{"compound": "a-Al2O3 (7.2 OH/nm²)", "system": "inhibitor layer of CF3COOH (bound by CF3COOH + OH* → C2O2F3* + H2O), 1.11 nm² cell", "method": "r2SCAN+rVV10", "remark": "this method missed its lab check on layers' densities and losses; one patch of a glass that a learned potential made; the slab has a lower form", "reaction energy per added molecule (from 0 to 0.9 per nm²) [eV]": -1.01, "reaction energy per added molecule (from 0.9 to 1.8 per nm²) [eV]": -0.90, "reaction energy per added molecule (from 1.8 to 2.7 per nm²) [eV]": -0.40, "reaction energy per added molecule (from 2.7 to 3.6 per nm²) [eV]": -0.28, "reaction energy per added molecule (from 3.6 to 4.5 per nm²) [eV]": 0.10}
{"compound": "clean TiN(100)", "system": "ordered monolayer of the phosphonic acid C8H19O3P (R-PO(OH)2 → RPO3H* + ½ H2, R = octyl)", "method": "optB88-vdW on rev-vdW-DF2 geometries", "remark": "not checked against measurements; a small difference, which magnifies errors", "reaction energy per added molecule (on going from 3.20 to 3.74 per nm², negative if favourable) [eV]": -4.6, "reaction energy per added molecule (on going from 3.74 to 4.48 per nm², negative if favourable) [eV]": -4.3}
{"compound": "clean Cu(111)", "system": "ordered monolayer of the sulfonic acid C4H10O3S (R-SO3H → RSO3* + ½ H2, R = butyl)", "method": "r2SCAN+rVV10 on rev-vdW-DF2 geometries", "remark": "not checked against measurements; a small difference, which magnifies errors", "reaction energy per added molecule (on going from 3.64 to 4.55 per nm², negative if favourable) [eV]": -1.8, "reaction energy per added molecule (on going from 4.55 to 5.21 per nm², negative if favourable) [eV]": -1.3}